Simulation summary

DFT-HSE06 gives BaMg3Ga2Ge2O10Cl2 (P21/m) a magnetic moment per atom of 0.00 μB per atom.
DFT-r2SCAN predicts that the (0001) surface of Sr3SnTe4 (R-3m) (another cut) (remark: may be polar) has an E$_{surf}$ of 1.18 J m⁻².
DFT-r2SCAN gives Ag$_{7}$V$_{8}$O$_{24}$ (C2) a V/N of 14.7 Å³ per atom.
DFT-PBEsol gives Zr$_{19}$O$_{4}$N$_{17}$ (P3m1) a V/N of 12.0 Å³ per atom.
DFT-r2SCAN predicts that the Ni$_{5}$Ge$_{3}$(0001) surface (R$\bar{3}$m) (spin polarisation off) has an E$_{surf}$ of 0.67 J m⁻².
DFT-r2SCAN gives LaYRu$_{4}$Si$_{4}$ (P4/mmm) a bulk modulus B$_{0}$ of 140 GPa.
DFT-r2SCAN gives Pd$_{3}$Se (Cmcm) a ΔE$_{f}$ of -0.19 eV/atom.
DFT-r2SCAN predicts that Be3Al2P4 (I-42m) has a magnetic moment per atom of 0.00 μB per atom.
RPBE against the same mixture relaxed again gives V$_{36}$Au$_{12}$C$_{25}$ (P31m) (compare: mixture) a ΔE$_{RPBE}$ vs. competing-phase mixture of -2 meV atom⁻¹.
r2SCAN+rVV10 predicts that MgSn$_{3}$Si$_{2}$Te$_{8}$ (R$\bar{3}$m) has a calculated energy band gap of 0.00 eV.
r2SCANh gives MgAl$_{2}$Si$_{34}$C$_{36}$ (Cm) a crystal density of 3.20 g/cm^3 and an energy relative to the most stable decomposition products of 75 meV atom⁻¹.
DFT-r2SCAN predicts that the La$_{2}$Mn$_{2}$Ni$_{15}$(11$\bar{2}$3) surface (R$\bar{3}$m) has an E$_{surf}$ of 1.80 J m⁻².
DFT-HSE06 gives BiSc3S6 (Ia-3) a V/N of 22.9 Å³ per atom.
a learned potential (on structures that it relaxed and DFT didn't) gives Li$_{23}$N$_{8}$H (Pmn2$_{1}$) (ion: Li, by: vacancy, directions: 3) a Li vacancy migration barrier for 3D diffusion (machine-learning potential) of 0.19 eV.
DFT-r2SCAN gives CaPd$_{4}$Al (Cmmm) a V/N of 17.6 Å³ per atom.
DFT-r2SCAN predicts that Na$_{3}$Ir$_{4}$Si$_{4}$ (I4/mmm) has a V/N of 17.6 Å³ per atom.